{"compound": "polar Pca2_1 Hf0.5Zr0.5O2(111) slab between the (0001) faces of two ruthenium electrodes shorted together", "system": "6 cation planes thick, ordered alloy, hcp Ru strained to fit the film, abrupt single-domain model, polarization counted from cubic fluorite, with 1/2 H added for each outermost cation at its top interface, polarized away from the top interface, at the interface that the polarization points away from", "method": "r²SCAN+rVV10", "remark": "not checked against measurements", "areal density of Hf(film)–Ru(electrode) contacts [per nm²]": 15.5, "length of the shortest contact between hafnium in the film and ruthenium in the electrode [Å]": 3.08, "⟨d⟩ of Hf(film)–Ru(electrode) contacts [Å]": 3.49, "areal density of Zr(film)–Ru(electrode) contacts [per nm²]": 11.0, "length of the shortest contact between zirconium in the film and ruthenium in the electrode [Å]": 3.17, "⟨d⟩ of Zr(film)–Ru(electrode) contacts [Å]": 3.45}